MoReC2Se2 (P2/m)
functional: LDA
mean distance from the Re site to its 2 nearest neighbours: 1.976 Å